Simulation summary

Task: estimate the HSE06 result for a F_C-B_Si pair in 4H-silicon carbide (4H polytype, charge +1, spin 1/2, on the hexagonal site of Si and the quasi-cubic site of C, about C1 symmetry, nucleus: Si with 4 C at 1.88 to 1.89 Å, 2.9 Å from the atom with the most spin) (remark: this charge is never the stable one; rough, as it's sensitive to the k-mesh; the isotropic part lacks core polarization).
Answer: ²⁹Si HFC A_xx (principal value of smallest magnitude) -47.2 MHz, intermediate-magnitude principal value of the ²⁹Si hyperfine tensor -48.7 MHz and ²⁹Si principal hyperfine coupling constant of largest magnitude -54.3 MHz